Simulation summary

Q: What does HISS give for a (100) film of Ti2Pt (about 8 Å thick)?
A: The calculated energy band gap is 0.00 eV.

Task: estimate the HSE result for a (0001) slab of CrPt$_{3}$ in P6$_{3}$/mmc (4.5 Å slab).
Answer: calculated energy band gap 0.00 eV

Task: estimate the HISS result for a (10$\bar{1}$0) slab of ZrAuIn in P$\bar{6}$2m (18.7 Å slab).
Answer: calculated energy band gap 0.00 eV

Task: estimate the HSE result for TiWB2 in Amm2.
Answer: calculated energy band gap 0.00 eV

Q: What does HSE give for a (001)-oriented film of CsAuTe (thickness ≈ 14 Å, K substituted for the outermost Cs)?
A: The calculated energy band gap is 1.79 eV.

Q: What does r²SCAN give for a (1 0 0) slab of Hf$_{2}$PdSi$_{2}$ in C2/m (17.9 Å slab)?
A: The calculated energy band gap is 0.00 eV.

Q: What does HSE12 give for the (11-20) surface of CaAlSiH in P3m1 (4.1 Å film)?
A: The calculated energy band gap is 1.02 eV.

Task: estimate the GGA-PBEsol result for InGa3Al2N3AsP2 in P1.
Answer: calculated energy band gap 0.00 eV

Task: estimate the HSE result for Fe$_{9}$Se$_{7}$S in F$\bar{4}$3m (remark: doubtful).
Answer: calculated energy band gap 0.00 eV

Task: estimate the HISS result for Rh$_{2}$Al$_{2}$Ge in P$\bar{3}$m1.
Answer: calculated energy band gap 0.00 eV

Task: estimate the GGA-PBEsol result for CaLaSi2 in Cmcm.
Answer: calculated energy band gap 0.00 eV

Q: What does HSE give for a (1 0 0) slab of Ni$_{2}$AuGa in Pmma (8.9 Å slab)?
A: The calculated energy band gap is 0.00 eV.

Task: estimate the HSE12 result for Sr$_{3}$PbCu$_{2}$O$_{6}$ in C2 (remark: doubtful: the cells may be in different spin or electronic states, so their differences needn't come from the stated change).
Answer: calculated energy band gap 2.75 eV

Q: What does HSE give for Y3Fe4Ga4 in I-43m?
A: The calculated energy band gap is 0.00 eV.

Q: What does HSE give for α-cristobalite SiO$_{2}$?
A: The calculated energy band gap is 7.42 eV.
In the lab, SiO2 (amorphous, fused silica) shows a band gap of 8.9 eV.

Q: What does HSE give for a (11$\bar{2}$0) slab of CuGaTe$_{2}$ in P3m1 (8.5 Å slab)?
A: The calculated energy band gap is 1.24 eV.
As measured, bulk CuGaTe2 (chalcopyrite, I-42d) has a band gap of 1.23 eV.